Relaxed structures from a DFT study of the reaction NH3 → NH2* + H* (dissociative adsorption) on bare MgO(100)

They can include metastable forms and reference structures, such as a clean host or a free molecule. Learned potentials proposed many of the starting structures, and made any amorphous part.

A slab (H3Mg48NO48), relaxed in r2SCAN+rVV10 with the first 32 atoms held:
100
Lattice="11.8655 0 0 0 11.8655 0 0 0 20" pbc="T T F"
O 1.464 1.476 6
O 4.431 1.476 6
O 7.397 1.476 6
O 10.364 1.476 6
Mg 2.948 2.96 6.04
Mg 5.915 2.96 6.04
Mg 8.881 2.96 6.04
Mg 11.847 2.96 6.04
O 1.464 4.442 6
O 4.431 4.442 6
O 7.397 4.442 6
O 10.364 4.442 6
Mg 2.948 5.926 6.04
Mg 5.915 5.926 6.04
Mg 8.881 5.926 6.04
Mg 11.847 5.926 6.04
O 1.464 7.408 6
O 4.431 7.408 6
O 7.397 7.408 6
O 10.364 7.408 6
Mg 2.948 8.892 6.04
Mg 5.915 8.892 6.04
Mg 8.881 8.892 6.04
Mg 11.847 8.892 6.04
O 1.464 10.375 6
O 4.431 10.375 6
O 7.397 10.375 6
O 10.364 10.375 6
Mg 2.948 11.859 6.04
Mg 5.915 11.859 6.04
Mg 8.881 11.859 6.04
Mg 11.847 11.859 6.04
Mg 1.464 1.475 8.117
Mg 4.43 1.476 8.117
Mg 7.399 1.476 8.117
Mg 10.364 1.476 8.118
O 2.946 2.957 8.118
O 5.914 2.957 8.12
O 8.882 2.957 8.118
O 11.847 2.958 8.12
Mg 1.465 4.442 8.117
Mg 10.363 4.442 8.118
Mg 4.439 4.45 8.132
Mg 7.39 4.45 8.13
O 2.946 5.925 8.12
O 5.914 5.925 8.139
O 8.883 5.925 8.12
O 11.847 5.925 8.119
Mg 1.465 7.41 8.117
Mg 4.439 7.401 8.131
Mg 7.39 7.402 8.13
Mg 10.363 7.41 8.117
O 2.946 8.894 8.118
O 5.914 8.894 8.119
O 8.883 8.894 8.117
O 11.847 8.893 8.12
Mg 1.465 10.375 8.118
Mg 4.431 10.374 8.117
Mg 7.398 10.374 8.117
Mg 10.364 10.375 8.118
O 2.947 11.858 8.12
O 5.914 11.859 8.119
O 8.882 11.858 8.12
O 11.847 11.858 8.12
O 1.464 1.475 10.242
O 4.432 1.472 10.242
O 7.397 1.472 10.241
O 10.365 1.475 10.242
Mg 2.945 2.956 10.192
Mg 5.917 2.956 10.185
Mg 8.882 2.958 10.193
Mg 11.847 2.959 10.197
O 1.461 4.443 10.242
O 4.411 4.423 10.25
O 7.415 4.425 10.244
O 10.367 4.443 10.242
Mg 2.945 5.928 10.186
Mg 8.882 5.927 10.188
Mg 11.846 5.926 10.195
O 1.461 7.409 10.241
O 4.414 7.426 10.242
O 7.415 7.427 10.239
O 10.367 7.409 10.241
Mg 2.947 8.893 10.194
Mg 5.916 8.894 10.189
Mg 8.882 8.893 10.194
Mg 11.847 8.891 10.197
O 1.464 10.375 10.242
O 4.431 10.379 10.242
O 7.398 10.379 10.241
O 10.365 10.376 10.242
Mg 2.949 11.858 10.197
Mg 5.914 11.858 10.196
Mg 8.88 11.858 10.197
Mg 11.847 11.858 10.198
Mg 5.92 5.935 10.339
N 5.834 5.816 12.564
H 5.103 5.13 12.722
H 6.684 5.46 12.984
H 5.573 6.664 13.051

A slab (H3Mg48NO48), relaxed in r2SCAN+rVV10 with the first 32 atoms held:
100
Lattice="11.8655 0 0 0 11.8655 0 0 0 20" pbc="T T F"
O 1.464 1.476 6
O 4.431 1.476 6
O 7.397 1.476 6
O 10.364 1.476 6
Mg 2.948 2.96 6.04
Mg 5.915 2.96 6.04
Mg 8.881 2.96 6.04
Mg 11.847 2.96 6.04
O 1.464 4.442 6
O 4.431 4.442 6
O 7.397 4.442 6
O 10.364 4.442 6
Mg 2.948 5.926 6.04
Mg 5.915 5.926 6.04
Mg 8.881 5.926 6.04
Mg 11.847 5.926 6.04
O 1.464 7.408 6
O 4.431 7.408 6
O 7.397 7.408 6
O 10.364 7.408 6
Mg 2.948 8.892 6.04
Mg 5.915 8.892 6.04
Mg 8.881 8.892 6.04
Mg 11.847 8.892 6.04
O 1.464 10.375 6
O 4.431 10.375 6
O 7.397 10.375 6
O 10.364 10.375 6
Mg 2.948 11.859 6.04
Mg 5.915 11.859 6.04
Mg 8.881 11.859 6.04
Mg 11.847 11.859 6.04
Mg 1.466 1.475 8.116
Mg 4.438 1.483 8.13
Mg 7.391 1.483 8.13
Mg 10.363 1.475 8.118
O 2.946 2.959 8.119
O 5.915 2.959 8.138
O 8.883 2.96 8.12
O 11.847 2.959 8.118
Mg 1.465 4.443 8.118
Mg 4.438 4.434 8.131
Mg 7.391 4.434 8.13
Mg 10.363 4.443 8.118
O 2.946 5.927 8.118
O 5.915 5.927 8.12
O 8.882 5.927 8.119
O 11.846 5.926 8.121
Mg 1.465 7.409 8.118
Mg 4.429 7.409 8.117
Mg 7.399 7.408 8.117
Mg 10.364 7.409 8.118
O 2.947 8.892 8.121
O 5.914 8.892 8.119
O 8.882 8.892 8.121
O 11.847 8.892 8.122
Mg 1.465 10.375 8.118
Mg 4.43 10.376 8.117
Mg 7.398 10.377 8.118
Mg 10.364 10.376 8.119
O 2.945 11.856 8.118
O 5.914 11.856 8.12
O 8.882 11.857 8.118
O 11.847 11.857 8.12
O 1.461 1.476 10.242
O 4.413 1.459 10.24
O 7.415 1.459 10.244
O 10.368 1.477 10.241
Mg 2.947 2.958 10.187
Mg 8.884 2.957 10.186
Mg 11.847 2.958 10.196
O 1.461 4.44 10.242
O 10.367 4.442 10.242
O 4.413 4.46 10.243
O 7.417 4.46 10.248
Mg 2.946 5.925 10.194
Mg 5.911 5.927 10.186
Mg 8.884 5.927 10.193
Mg 11.847 5.923 10.198
O 1.464 7.408 10.244
O 4.431 7.412 10.242
O 7.397 7.412 10.244
O 10.364 7.41 10.244
Mg 2.949 8.893 10.197
Mg 5.915 8.894 10.196
Mg 8.881 8.893 10.199
Mg 11.847 8.894 10.199
O 1.465 10.375 10.243
O 4.432 10.373 10.243
O 7.398 10.373 10.243
O 10.365 10.376 10.243
Mg 2.947 11.858 10.194
Mg 5.913 11.859 10.188
Mg 8.884 11.857 10.195
Mg 11.848 11.859 10.198
Mg 5.909 2.953 10.337
N 5.966 3.04 12.564
H 6.677 3.728 12.788
H 6.226 2.171 13.015
H 5.095 3.358 12.973
